When O_i in the interfacial region of SiO2 on Si(001) (interface 1, 0.4 Å deep in Si, 2 bonded Si neighbours when charged +2, 2 when charged -2) is calculated with hybrid DFT (HSE06) (remark: one site in one model; one charge is only metastable; includes a wider rearrangement of the stack; its rebonding leaves an atom further out short of a bond; this method missed its lab check), the vertical trap level E_T − E_V(Si) for charge -1 → -2 is 1.51 eV, the E_rel (q: -1 → -2, after the vertical transition) is 0.22 eV and the offset ΔQ of the potential energy minima in the configuration coordinate diagram, -1/-2 is 2.4 amu^½ Å.